crystal	case	theory	remark	result
bare C54-TiSi2(001)	surface Ti atom (bonded to H and 8 Si; level with the adsorbate-free surface's top heavy atom) beside intact adsorbed SiH3Cl, coverage 0.64 per nm²	r2SCAN on r2SCAN+rVV10 geometries	the thin slab distorts; the surface is metastable, as it has a lower form; at best metastable, as a reacted form is lower	initial-state Bader charge of Ti (no core hole) 1.29 e; Bader atomic charge q(Ti) in the core-hole final state, hole charge counted 0.89 e
OH-terminated anatase TiO2(001) (4.7 terminal OH nm⁻²)	surface Ti atom (bonded to 6 O; 1.5 Å below the adsorbate-free surface's top heavy atom) beside intact adsorbed SiF4, coverage 0.78 × 10¹⁴ cm⁻²	r2SCAN on r2SCAN+rVV10 geometries	the real surface's full reconstruction is left out	initial-state Bader charge of Ti (no core hole) 2.34 e; Bader atomic charge q(Ti) in the core-hole final state, hole charge counted 2.14 e
bare TiN(100)	surface Ti atom (bonded to 5 N, and to Cl of the adsorbate; 0.1 Å below the adsorbate-free surface's top heavy atom; one of 2 alike) beside intact adsorbed SiMe2Cl2, coverage 0.86 per nm²	r2SCAN on r2SCAN+rVV10 geometries	partly dissociated, with a bond stretched by over 18%; at best metastable, as a reacted form is lower	initial-state Bader charge of Ti (no core hole) 1.84 e; Bader atomic charge q(Ti) in the core-hole final state, hole charge counted 1.46 e
added Ti atom in a-HfSiO4	charge state q = +4, lowest-energy site per supercell, averaged over supercells	r2SCAN	a learned potential made the glass	Bader effective charge of Ti, positive for electron loss 2.31 e; total magnetic moment 0.0 μ_B